Calculated properties

| Compound | Symmetry | Functional | Result |
|---|---|---|---|
| C$_3$Nb$_2$Ta$_2$ | C2/m | DFT-r2SCAN | minimum Ta–C interatomic distance 2.15 Å; minimum Nb–C interatomic distance 2.16 Å |
| Ba$_2$CeNiO$_5$ | Cmc2$_1$ | r2SCAN+U | minimum Ni–O interatomic distance 1.92 Å; minimum Ce–O interatomic distance 2.12 Å; minimum Ba–O interatomic distance 2.62 Å |
| SrHfBi2 | R-3m | r2SCAN+rVV10 | minimum Hf–Bi interatomic distance 3.00 Å; minimum Sr–Bi interatomic distance 3.33 Å |
| CuGa$_3$Ir$_4$Y$_2$ | P-4m2 | DFT-r2SCAN | minimum Ir–Ga interatomic distance 2.42 Å; minimum Ir–Cu interatomic distance 2.50 Å; minimum Y–Ir interatomic distance 3.12 Å |
| half-Heusler MgPtSb | F-43m | DFT-r2SCAN | minimum Mg–Pt interatomic distance 2.72 Å; minimum Pt–Sb interatomic distance 2.72 Å |
| Ga$_2$GePd$_8$ | Immm | DFT-r2SCAN | minimum Pd–Ga interatomic distance 2.54 Å; minimum Pd–Ge interatomic distance 2.58 Å |
| Dy$_2$Rh$_3$Si$_5$ | Ibam | DFT-r2SCAN | minimum Rh–Si interatomic distance 2.33 Å; minimum Dy–Si interatomic distance 2.96 Å |
| GeIrO$_6$Tl | P-31c | DFT-r2SCAN | minimum Ge–O interatomic distance 1.90 Å; minimum Ir–O interatomic distance 1.95 Å; minimum Tl–O interatomic distance 2.29 Å |